Calculated properties

LiZnPO4 in Cc
functional: DFT (PBE)
formation energy: -2.14 eV per atom